Calculations on an O atom (bonded to 1 In and 3 Zn; 2.98 Å from the defect) at an O vacancy (charge +2; the missing O was bonded to 3 In and 1 Zn; nearest metals Zn at 1.8 Å, In at 2.5 Å, In at 2.7 Å, In at 2.7 Å and Zn at 3.0 Å) in amorphous indium zinc oxide with an atomic In:Zn ratio of 1:1 with LAK on r2SCAN geometries (remark: such values missed their lab check; a learned potential made the glass; includes a lasting rearrangement of the glass) yield a ¹⁷O quadrupole coupling constant (C_Q) of -2.75 MHz.

Calculations on zinc substituting for indium paired with hafnium substituting for indium in cubic In₂O₃ (charge +1, spin 1/2, on the In site with 6 O at a mean 2.19 Å and the In site with 6 O at a mean 2.19 Å, about C1 symmetry, nucleus: Hf with 6 O at 2.04 to 2.20 Å, part of the defect, 5.07 Å from the atom with the most spin) with r2SCAN on HSE06 geometries (remark: a lower, rearranged state exists; the isotropic part lacks core polarization) yield an A_iso(¹⁷⁷Hf) of -0.88 MHz and an axial part (A∥ − A_iso)/2 of the ¹⁷⁷Hf hyperfine tensor of 0.04 MHz.

Calculations on the Mo adatom on Mo/Si-terminated C11b MoSi2(110) (ideal cut) with r2SCAN + transition-state theory with r2SCAN vibrations (remark: this method missed its lab check on pure metals' adatoms; its lowest form is Mo on Si's site plus Si adatom; uses lower magnetic states in which it wasn't relaxed; this ideal face wouldn't be stable in equilibrium; may not be converged with the cell's size) yield a log10 of the surface mass-transport diffusivity δD (cm³/s) at 100 °C along [-110], stoichiometric crystal of -61.1, a log10 of the surface mass-transport diffusivity δD (cm³/s) at 300 °C along [-110], stoichiometric crystal of -43.1 and a log10 of the surface mass-transport diffusivity δD (cm³/s) at 400 °C along [-110], stoichiometric crystal of -38.1.

With r²SCAN, we obtain for an O atom (bonded to 2 In and 1 Zn; 3.66 Å from the defect) at an O vacancy with one H 3.9 Å away (charge +1; as H on metal; the missing O was bonded to 1 In and 3 Zn; the metals nearest to the vacant site are Zn at 2.0 Å, Zn at 2.1 Å, Zn at 2.4 Å, In at 2.5 Å and In at 3.0 Å) in amorphous indium gallium zinc oxide with an atomic ratio of In:Ga:Zn = 3:1:1 (remark: such values missed their lab check; a learned potential made the glass) a ¹⁷O quadrupole coupling constant (C_Q) of 4.71 MHz and a ηQ of 0.83.